Simulation summary

1. SSe2 in C2, at 600 K: r²SCAN+rVV10 frequency at which the normalised accumulated lattice thermal conductivity reaches 50% 43 cm^-1, frequency at which the normalised accumulated lattice thermal conductivity reaches 90% 99 cm^-1
2. F6GePt in C2/m: HSE06 hybrid DFT optical permittivity ε_opt 2.49, index of refraction (n) 1.58, linear birefringence 0.127, sub-bandgap reflectance 0.050, α_el 8.09 Å³ per formula unit